Simulation summary

We ran r2SCAN ΔSCF on r2SCAN+rVV10 geometries on a C atom (in a molecule with no bond to the surface; bonded to O and Ru; one of 2 alike) of intact adsorbed RuCpEt(CO)2 on (101) surface of α-cristobalite SiO2 with a single-silanol density of 4.9 nm⁻² (coverage 0.61 per nm²) (remark: not checked against measurements) and found that its core-level C 1s binding-energy shift (relative to C bonded to O and Ru in gaseous RuCpEt(CO)2) is 0.26 eV, its initial-state part of the C 1s shift (relative to C bonded to O and Ru in gaseous RuCpEt(CO)2) is 0.87 eV and its final-state (screening) part of the C 1s shift (relative to C bonded to O and Ru in gaseous RuCpEt(CO)2) is -0.61 eV.

We ran HSE06 ΔSCF on r2SCAN+rVV10 geometries on a C atom (in C9H21O3Ti; bonded to H, O and 2 C; one of 3 alike) of the adsorbed product of the step O-H* + Ti(OiPr)4 → O-Ti(OiPr)3* + iPrOH on hydroxylated m-HfO2(001) slab with 7.6 bridge-bonded OH per nm² of surface (coverage 0.95 per nm²) (remark: not checked against measurements; the product may have lower forms) and found that its core-level C 1s binding-energy shift (relative to C bonded to H, O and 2 C in gaseous Ti(OiPr)4) is -0.33 eV.

We ran RPBE ΔSCF on r2SCAN+rVV10 geometries on a C atom (bonded to 3 H and Si; C-Si 1.86 Å; one of 2 alike) of intact adsorbed SiMe3(NMe2) on (2×2)-O/Ru(0001) (0.25 ML, hcp hollow) (coverage 0.99 per nm²) (remark: not checked against measurements; the hole is probably overscreened in this small cell) and found that its core-level C 1s binding-energy shift (relative to C bonded to 3 H and Si in gaseous SiMe3(NMe2), after adding the adsorbate-free surface's work function) is -0.20 eV.